GFN1-xTB (tight binding) gives Ge9SnSi2 (Cm, monoclinic) a mixing enthalpy with respect to Cm Ge3Si and Cm Ge3Sn of -7.501 meV/atom.